First-principles data

RbKSc2As2O(100) slab [I4mm, #107], 4.3 Å film
functional: HSE12s
computed band gap: 1.13 eV

Mg3Ag3Zn2(100) slab [Immm, #71], 5.0 Å film
functional: HSEsol
work function: 3.79 eV

Zr4In2N [I41/amd]
functional: PBEsol
compression modulus: 128 GPa

Cs2HOCl, (010) film, about 9 Å thick (on the ordered crystal's own axes), with K for the outermost Cs
functional: PBEsol
ionization potential: 4.87 eV

ZnIn3AsTe4 [P1, #1], substitutional Ga on the Zn site, 1 in 4
functional: r2SCAN
remark: doubtful
substitution energy: 1.01 eV

GdVO4(100) slab [I4_1/amd, #141], 7.2 Å film
functional: r2SCAN
specific surface energy: 0.61 J m-2

WAlO4 [C2/m, #12], substitutional P on the O site (site 1 of 3), 4.17% P
functional: PBEsol
net spin magnetization integrated over the cell: 1 Bohr magnetons
maximum atom-resolved spin moment: 0.187 Bohr magnetons

GeSi2 [P6_3/mmc, #194], neutral Ge monovacancy, 36-atom cell
functional: r2SCAN
mean radial displacement of the defect's first coordination shell (positive outward): -0.311 Å
max. displacement of host atoms: 0.414 Å

AgZn2AlO4 [Fmm2, #42]
functional: HSE06
computed band gap: 1.88 eV

NaAg3ZrS4 [P-43m, #215]
functional: Hartree-Fock
computed band gap: 8.11 eV

ordered Zr0.5Ti0.5As [R3m, #160], neutral Zr-on-As antisite defect (6-fold site), 28-atom cell, from the pure elements
functional: GAM
remark: doubtful: it includes the strain energy of another functional's geometry
formation energy: 4.45 eV

ordered In0.125Ga0.375Al0.5Sb0.875As0.125 [P1, #1]
functional: PET-OMAD-S (machine-learned potential)
GH: 26.99 GPa
Hill-averaged Young's modulus: 68.44 GPa
Γ-point frequency of the computational cell's topmost phonon branch: 328.8 1/cm
formation energy referenced to the C2 phases of InGa3Al4As8 and InGa3Al4Sb8: 5.942 meV/atom
isotropic Poisson ratio (VRH): 0.268
empirically predicted hardness HV: 4.075 GPa